With mTASK, we obtain for SnH8 [I-4m2] (at 1 GPa) a hole conductivity effective mass (directional harmonic mean) of 2.227 m_e.

With DFT (r2SCAN), we obtain for YLa3Mg2O8 [Amm2] an E_form of -3.49 eV/atom.

With PBEsol+SOC, we obtain for NdAs2O4Cl [P4/mmm] a largest atomic spin magnetic moment of 2.673 μB and a maximum absolute local orbital moment of 1.864 μB.

Calculations on Fe4C3O [R-3m] with DFT (PBEsol) yield a volume of 8.0 Å3/atom.

With DFT (r2SCAN), we obtain for GaFe3Mg2 [R-3m] a DOS within ~0.2 eV of E_F of 0.580 states/eV per atom, a spin polarization around the Fermi energy of -58.95 %, a largest atomic spin magnetic moment of 2.710 μB and an orbital moment m_orb of the most strongly magnetic element of 0.053 μB.

With hybrid DFT (HSE06), we obtain for GaCrVC [P3m1] (P3m1 order with 33% unlike pairs) a DOS within ~0.4 eV of E_F of 0.424 states/eV per atom.

Calculations on Fe2MnPd [Fm-3m] (at 15 GPa) with hybrid DFT (HSE06) yield a magnetization M of 2.55 μB/atom.

With DFT (PBEsol), we obtain for SiSn [P63mc] a volume of 26.9 Å3/atom.